Simulation summary

Zr2Fe3Ni intermetallic (R-3m), (0001) facet | r2SCAN | specific surface energy 2.42 J m⁻²
ordered In0.75Al0.25Sb0.5As0.5 (C2) | r2SCAN+rVV10 | mass per unit volume 5.34 g cm⁻³ | decomposition energy ΔEd (compound minus competing phases) 40 meV/atom | cohesive energy (E_coh) 3.23 eV per atom
zirconium molybdenum oxide Zr2MoO6 (P-1) | r2SCAN+U | bulk modulus B0 229 GPa
Bi13Se2 (P-3m1) | r2SCAN+rVV10 | formation energy -0.08 eV per atom
ordered MgTe0.25Se0.75 (R3m) | HSE06 | calculated Eg 2.46 eV
HfIn intermetallic (Cmcm) | r2SCAN | mass per unit volume 11.14 g cm⁻³ | decomposition energy ΔEd (compound minus competing phases) 59 meV/atom | cohesive energy (E_coh) 4.61 eV per atom | total DOS at the Fermi energy 0.59 per eV per atom
double perovskite La2CoFeO6 (R-3) | r2SCAN+U | mass per unit volume 7.01 g cm⁻³ | decomposition energy ΔEd (compound minus competing phases) -5 meV/atom
cesium telluride CsTe4 (P21/c) | r2SCAN+rVV10 | bulk modulus B0 18 GPa
tantalum nitride Ta7N9 (C2/m), (40-3) facet | r2SCAN | specific surface energy 1.58 J m⁻²
Na3PoF (Pm-3m) | r2SCAN+rVV10 | calculated Eg 2.12 eV
ordered Ba2Sn0.5Ge0.5 (100) surface (P21/m) | r2SCAN (remark: on (100), N next to Ba, H to Ba and Ge) | activation barrier Ea for dissociative adsorption of NH3(g) calculated with the r2SCAN functional 0.00 eV | dissociation barrier of adsorbed NH3 (r2SCAN) 0.60 eV | TS energy for NH3 bond scission calculated with the r2SCAN meta-GGA 0 eV
CaLuTl2 (P4/mmm), (100) surface | RPBE (remark: on the LuTl side of (100), next to Ca, Lu and Tl) | activation barrier Ea for N2(ads) dissociation calculated with the RPBE functional 0.23 eV | RPBE dissociative adsorption energy of N2 (adjacent fragments) -1.51 eV
thallium lanthanum tungsten oxide TlLaW2O8 (P2) | r2SCAN | mass per unit volume 8.04 g cm⁻³ | decomposition energy ΔEd (compound minus competing phases) 47 meV/atom | cohesive energy (E_coh) 6.25 eV per atom
Li2Ni2Ga3 intermetallic (C2/m), (11-1) facet, spin-unpolarized | r2SCAN | specific surface energy 0.84 J m⁻²
ThB2O5 (P21/c) | PBE0 | calculated Eg 7.47 eV
Ba14RhAg13Sb13H (P-6) | HSEsol | average volume per atom 30.2 Å3/atom